With r2SCAN+rVV10, we obtain for Ca-Zr co-doped wurtzite AlN with 16.7% Ca and 16.7% Zr on the cation sites ((0001) monodomain film, in-plane biaxial strain -3%, a single quasi-random Al₃₂Ca₈Zr₈N₄₈ configuration) (remark: not checked against measurements) a piezoelectric constant e33 of 1.10 C/m², a piezoelectric constant e31 of -0.91 C/m², a piezoelectric constant e15 of -0.62 C/m² and a piezoelectric constant e31,f of a clamped film of -1.40 C/m².
Calculations on Mg-Ti co-doped wurtzite AlN with 12.5% Mg and 12.5% Ti on the cation sites (zero external stress, random alloy modelled by one Al₃₆Mg₆Ti₆N₄₈ SQS, no domain walls) with r2SCAN+rVV10 (remark: not checked against measurements) yield a piezoelectric constant e33 of 1.96 C/m², a piezoelectric constant e31 of -0.62 C/m², a piezoelectric constant e15 of -0.24 C/m² and a piezoelectric constant e31,f of a clamped film of -1.47 C/m².
Calculations on Y-substituted wurtzite AlN (33.3% cation-site substitution) ((0001) monodomain film, in-plane biaxial strain +1%, a single quasi-random Al₃₂Y₁₆N₄₈ configuration) with DFT-r2SCAN (remark: not checked against measurements) yield a piezoelectric constant e33 of 2.19 C/m², a piezoelectric constant e31 of -0.73 C/m², a piezoelectric constant e15 of -0.33 C/m² and a piezoelectric constant e31,f of a clamped film of -1.89 C/m².
With DFT-HSE06, we obtain for Hf₀.₅Zr₀.₅O₂:Sb (Pca2₁, 6.25% cation-site substitution, 1.56% of O sites vacant for charge balance) (unstressed, one Hf₁₅Zr₁₅Sb₂O₆₃ special quasi-random structure, single-domain, long axis labelled 1, positive 3 along the polarization relative to the fluorite parent phase) (remark: not checked against measurements) a piezoelectric constant e33 of -1.12 C/m², a piezoelectric constant e31 of -1.81 C/m², a piezoelectric constant e32 of -1.39 C/m², a piezoelectric constant e15 of -0.36 C/m² and a piezoelectric constant e24 of 0.56 C/m².
Calculations on wurtzite AlN with B on 8.33% of the cation sites, with the dopants filling adjacent basal planes in turn (stress-free, Al44B4N48 cell, single domain) with DFT-PBEsol (remark: not checked against measurements) yield a piezoelectric constant e33 of 1.60 C/m², a piezoelectric constant e31 of -0.58 C/m², a piezoelectric constant e15 of -0.30 C/m² and a piezoelectric constant e31,f of a clamped film of -1.06 C/m².
Calculations on HfO₂:Mg (Pca2₁, 3.12% cation-site substitution, 1.56% of O sites vacant for charge balance) (film orientation (001), biaxial strain -1%, alloy model: one Hf₃₁MgO₆₃ SQS, domain state: single, tensor axes: 1 = long axis, 3 = P direction from the fluorite reference) with DFT-r2SCAN (remark: not checked against measurements) yield a piezoelectric constant e33 of -0.82 C/m², a piezoelectric constant e31 of -1.21 C/m², a piezoelectric constant e32 of -1.35 C/m², a piezoelectric constant e15 of -0.16 C/m² and a piezoelectric constant e24 of 0.68 C/m².
With DFT-PBEsol, we obtain for Sr-substituted wurtzite Zn₀.₆₇Mg₀.₃₃O (4.17% cation-site substitution) (zero external stress, random alloy modelled by one Zn₃₀Mg₁₆Sr₂O₄₈ SQS, no domain walls) (remark: not checked against measurements) a piezoelectric constant e33 of 1.45 C/m², a piezoelectric constant e31 of -0.62 C/m², a piezoelectric constant e15 of -0.46 C/m² and a piezoelectric constant e31,f of a clamped film of -1.46 C/m².
With r2SCAN+rVV10, we obtain for wurtzite Zn₀.₆₇Mg₀.₃₃O:Y with 8.33% cation-site substitution and 4.17% of cation sites vacant for charge compensation (zero external stress, random alloy modelled by one Zn₂₆Mg₁₆Y₄O₄₈ SQS, no domain walls) (remark: not checked against measurements) a piezoelectric constant e33 of 1.62 C/m², a piezoelectric constant e31 of -0.78 C/m², a piezoelectric constant e15 of -0.56 C/m² and a piezoelectric constant e31,f of a clamped film of -1.79 C/m².
With DFT-HSE06, we obtain for O-deficient orthorhombic Pca2_1 Hf₀.₇₅Zr₀.₂₅O₂ with uncompensated vacancies on 3.12% of the O sites (unstressed, one Hf₂₄Zr₈O₆₂ special quasi-random structure, single-domain, long axis labelled 1, positive 3 along the polarization relative to the fluorite parent phase) (remark: not checked against measurements) a piezoelectric constant e33 of -1.58 C/m², a piezoelectric constant e31 of -1.72 C/m², a piezoelectric constant e32 of -1.44 C/m², a piezoelectric constant e15 of -0.27 C/m² and a piezoelectric constant e24 of 0.56 C/m².
Calculations on Pca21-phase HfO₂ in which Zr fills adjacent cation planes normal to a in turn, on 25% of the cation sites (cell and ions relaxed to zero stress, Hf₂₄Zr₈O₆₄ cell, single-domain state, 1 along the long axis, 3 along P measured from the fluorite phase) with DFT-r2SCAN (remark: not checked against measurements) yield a piezoelectric constant e33 of -1.33 C/m², a piezoelectric constant e31 of -1.84 C/m², a piezoelectric constant e32 of -1.56 C/m², a piezoelectric constant e15 of -0.29 C/m² and a piezoelectric constant e24 of 0.65 C/m².
Calculations on wurtzite AlN with Mg on 16.7% of the cation sites and Hf on 16.7% of the cation sites ((0001) film at -3% biaxial strain, one quasi-random Al32Mg8Hf8N48 cell, single domain) with r2SCAN+rVV10 (remark: not checked against measurements) yield a piezoelectric constant e33 of 1.51 C/m², a piezoelectric constant e31 of -0.76 C/m², a piezoelectric constant e15 of -0.53 C/m² and a piezoelectric constant e31,f of a clamped film of -1.37 C/m².
With r2SCAN+rVV10, we obtain for ZrO₂:Ba (Pca2₁, 3.12% cation-site substitution, 1.56% of O sites vacant for charge balance) (film orientation (001), biaxial strain +2%, alloy model: one Zr₃₁BaO₆₃ SQS, domain state: single, tensor axes: 1 = long axis, 3 = P direction from the fluorite reference) (remark: not checked against measurements) a piezoelectric constant e33 of -2.18 C/m², a piezoelectric constant e31 of -3.03 C/m², a piezoelectric constant e32 of -2.41 C/m², a piezoelectric constant e15 of -0.59 C/m² and a piezoelectric constant e24 of 0.47 C/m².